Tl4WO5 (space group I4), no spin by r²SCAN → cell volume per atom 18.2 Å^3/atom
SrB2Se4 (space group Cccm) by PBE → mass density 4.34 g/cc, energy above the lowest-energy combination of other phases -7 meV per atom, crystal binding energy relative to isolated atoms 4.21 eV per atom
tetragonal Fe-Ni-Al compound Fe2NiAl (space group P42/mmc, No. 131) by PBE → enthalpy of formation -0.28 eV per atom
monoclinic KCsAs2O6 (space group P21, No. 4) by r²SCAN → ε∞ (r2SCAN) 2.48
rhombohedral nickel beryllium phosphide Ni5Be5P (space group R3m, No. 160) by r²SCAN → mass density 6.13 g/cc, crystal binding energy relative to isolated atoms 4.50 eV per atom, DOS(EF) 0.458 per eV per atom
CsCoO2 (space group I-42d) by r²SCAN → mass density 5.24 g/cc, energy above the lowest-energy combination of other phases 34 meV per atom, crystal binding energy relative to isolated atoms 4.19 eV per atom
orthorhombic Al2Cs2As2O7 (space group Imm2, No. 44) by r²SCAN → magnetic moment 0.00 μB per atom
orthorhombic chromium tantalum niobium oxide Cr2TaNbO8 (space group Imm2, No. 44) by r²SCAN → cell volume per atom 10.9 Å^3/atom
tetragonal barium strontium rhodium arsenide BaSrRh4As4 (space group P4/mmm, No. 123) by r²SCAN → bulk modulus 84 GPa
LiTiPtGa (space group F-43m) by r²SCAN → cell volume per atom 14.2 Å^3/atom
rhombohedral vanadium chromium boride V3Cr2B12 (space group R-3m, No. 166) by r²SCAN → enthalpy of formation -0.54 eV per atom
orthorhombic Mo-Re-Os compound MoReOs2 (space group Cmcm, No. 63) by r²SCAN → cell volume per atom 14.6 Å^3/atom